DFT results

Q: What does r2SCAN+D3(BJ)-ATM give for Al2NP [R3m]?
A: The volume is 15 Å³ per atom.

Q: What does PBE give for copper (Cu) (biaxially strained by +1.5% in the (110) plane) (remark: doubtful)?
A: The shortest distance from Cu to its first shell of neighbours is 2.538 Å and the strain normal to the (110) plane is -1.171 %.

Q: What does rev-vdW-DF2 give for ordered W0.5Mo0.5O3 [P21/m] (biaxially strained by +0.75% in the (001) plane)?
A: The lattice constant a is 3.869 Å, the lattice constant b is 3.766 Å, the lattice constant c is 14.05 Å, the density is 6.100 g/cm³, the mean distance to the nearest neighbour is 1.789 Å and the shortest distance from W to its first shell of neighbours is 1.708 Å.

Q: What does PBEsol give for Zr2N2O [I4/mmm]?
A: The computed band gap is 1.5 eV.

Task: estimate the HSE06@PBE result for Al3GaSb4 [P-43m] (-2% biaxial strain in the (001) plane).
Answer: computed smallest direct gap 1.202 eV

Q: What does PBE give for hexagonal cadmium(II) telluride [P63mc]?
A: The lowest optical phonon at the zone centre (negative if imaginary) is 25.31 cm⁻¹.

Task: estimate the PBEsol result for SnSi5C6 [P3m1] (uniaxial strain ε = +1.5% along [0001]).
Answer: energy relative to the unstrained cell 3.708 meV/atom and uniaxial stress, positive in tension 7.084 GPa

Q: What does MACE-MPA-0 (machine-learned potential) give for Cr3WSb4 [P2/m] (remark: doubtful: it relaxed to a cell whose proportions differ from the given one's by over 8%)?
A: The lowest optical phonon at the zone centre (negative if imaginary) is -66.76 cm⁻¹.

Task: estimate the PET-MAD-S 1.6 (machine-learned potential) result for In2PN [P-4m2] (at p = 2 GPa) (remark: without LO-TO splitting).
Answer: highest zone-center phonon 449 cm⁻¹

Q: What does TPSS give for CdCu3O4 [Pm-3m]?
A: The density of states within about 0.2 eV of the Fermi level is 0.704 states/eV per atom.

Task: estimate the PET-MAD-S 1.6 (machine-learned potential) result for thallium lead triiodide (TlPbI3) [Pm-3m].
Answer: lowest optical phonon at the zone centre (negative if imaginary) -40.69 cm⁻¹

Q: What does LDA give for MnP-type platinum monogermanide [Pnma]?
A: The density of states within about 0.2 eV of the Fermi level is 0.246 states/eV per atom.